{"formula": "Al1 In1 O3", "sg": "P1", "case": "neutral In_Al defect (4-fold site), 30-atom cell, from the pure elements", "xc": "PET-OMat-S (machine-learned potential)", "formation enthalpy [eV]": 3.57}
{"formula": "Al1 Hf4 N3", "sg": "P6₃/mmc", "case": "neutral V_Hf defect (6-fold site), 48-atom cell, from the pure elements", "xc": "DFT (PBE)", "remark": "doubtful", "formation enthalpy [eV]": 2.67}